We ran r2SCAN meta-GGA on Li5S4Y (Immm, orthorhombic) and found that its ΔE(VB1–VB2) is 0.30 eV. When Ca2CuGe3Pt4 (P-4m2, tetragonal) is calculated with r2SCAN meta-GGA, the ratio of absorption cross-section to particle volume for a small sphere suspended in water at wavelengths of 400 to 700 nm is 24 μm²/μm³ and the ratio of absorption cross-section to particle volume for a small sphere suspended in water at wavelengths of 700 to 1350 nm is 6.0 μm²/μm³.